r²SCAN+rVV10 run on (100) chalcopyrite CdSnAs₂ surface (I4̄2d) finished: surface formation energy = 0.73 J m⁻²
r²SCAN run on (011̄1) rhombohedral Ca₂Cu₉Zn₈ surface (R3̄m) finished: surface formation energy = 1.26 J m⁻²
PBEsol run on (210) tetragonal Ba₂Pd surface (P4/mmm) finished: surface formation energy = 0.45 J m⁻²
r²SCAN+rVV10 run on (001) orthorhombic Rb₃CuO₂F₂ surface (Immm) finished: surface formation energy = 0.38 J m⁻²
r²SCAN run on (101̄1) rhombohedral Ca₄LaBiTa₂O₁₂ surface (R3) (remark: perhaps lowered by a distortion) finished: surface formation energy = 1.11 J m⁻²
r²SCAN run on (010) monoclinic Sr₂PbTiO₆ surface (P2₁/c) finished: surface formation energy = 0.95 J m⁻²
PBEsol run on TiTa2Re2 (I4/mmm), (105) surface finished: surface formation energy = 3.14 J m⁻²
r²SCAN+rVV10 run on (112̄0) rhombohedral BiAsTeSeS surface (R3m) (remark: perhaps lowered by a distortion) finished: surface formation energy = 0.36 J m⁻²
r²SCAN run on (112̄) monoclinic TiFe₂BeSi₂ surface (C2/m) finished: surface formation energy = 1.68 J m⁻²
r²SCAN run on KBa2SiO4F (I4/mcm), (100) surface finished: surface formation energy = 0.66 J m⁻²
r²SCAN run on (100) cubic Sc₃ZnN surface (Pm3̄m) finished: surface formation energy = 1.46 J m⁻²
r²SCAN+rVV10 run on AlSiCN (P3m1), (11-20) surface finished: surface formation energy = 2.87 J m⁻²
r²SCAN+rVV10 run on Ti3Ru3AsP2 (Pnma), (011) surface finished: surface formation energy = 2.16 J m⁻²
r²SCAN run on (100) orthorhombic Hf₅Zr₇N₁₆ surface (Amm2) finished: surface formation energy = 1.42 J m⁻²
r²SCAN+U run on (101̄4) rhombohedral MgMnO₂ surface (R3̄m) finished: surface formation energy = 0.91 J m⁻²
r²SCAN run on (110) tetragonal VMn₇Co₄Zn₂Ga₂ surface (P4̄2m) finished: surface formation energy = 1.94 J m⁻²
r²SCAN run on (101̄3) trigonal LiTiWCo₂As₃ surface (P3m1), spin polarization neglected (remark: may be polar) finished: surface formation energy = 1.42 J m⁻²
r²SCAN+rVV10 run on (102̄) monoclinic PbSiF₆ surface (P2/c) finished: surface formation energy = 0.37 J m⁻²
r²SCAN run on Li2PtO3 (Fddd), (010) surface finished: surface formation energy = 1.38 J m⁻²
r²SCAN run on La4Ti3O12 (R-3), (11-23) surface finished: surface formation energy = 1.19 J m⁻²
r²SCAN run on (001) monoclinic ZrMo₂N₄ surface (Cc) (remark: may be polar) finished: surface formation energy = 2.47 J m⁻²
r²SCAN run on (101̄2) trigonal CsHg₂AlSe₄ surface (P3₁21) finished: surface formation energy = 0.25 J m⁻²
r²SCAN run on (100) monoclinic TlGeTe₂ surface (P2₁/c) finished: surface formation energy = 0.12 J m⁻²
r²SCAN+rVV10 run on In4AsP3 (P63mc), (20-23) surface finished: surface formation energy = 0.87 J m⁻²